DFT results

Compound, Symmetry, Case, Method, Remark, Calculated E_g [eV], experimental value
InYS2, R-3m, on the lattice of ScInS2, DFT (PBEsol), doubtful: the gap is so narrow that the bands may be crossed or inverted, 0.06, -
InSe, C2/m, -, rVV10, -, 0.00, InSe (phase not stated): band gap = 1.32 eV (0 K)
Cs2Ga2BrCl5, P1, -, DFT (PBEsol), -, 3.53, -
AlPtTa, F-43m, -, HSE06 hybrid DFT, -, 1.21, -
PtMn3As, P-4m2, -, r2SCAN+SOC, -, 0.00, -
Hg2CdZnTe4, P-42m, -, HISS, -, 1.11, -
GaIn5Se6, Cm, -, rVV10, -, 0.32, -
SnSiO4, P1, -, DD-RSH-CAM, -, 8.05, -
SnGe, R-3m, at 0.5 GPa, HSE06 hybrid DFT, -, 0.00, -
TaNS, R-3m, -, HSE06+D3(BJ), -, 1.51, -
Hg3CdS3Se, R3m, -, HSE06 hybrid DFT, -, 0.33, -
MoW2C3, Cm, -, DFT (PBEsol), -, 0.00, -
ZnAu, P-6m2, -, DFT (PBEsol), -, 0.00, "ZnAu (CsCl type, Pm-3m): band gap = 0 eV (a metal, no gap)"
InB4PSb4, I-4, -, QSGW, -, 1.38, -
Pt2YLa, Amm2, -0.8% biaxial strain in the (001) plane, MS-B86bl, -, 0.00, -
BiAuS2, R-3m, -, HISS, -, 1.55, -